Calculated properties

zinc-blende GaAs (space group F-43m), Te on As's site next to a vacancy of Ga, charge -1, spin 1/2, about Cs symmetry
functional: r2SCAN on HSE06 geometries
remark: sensitive to the k-mesh
total net spin on arsenic atoms: 0.86 electrons
total net spin on gallium atoms: 0.13 electrons
total net spin on tellurium atoms: 0.01 electrons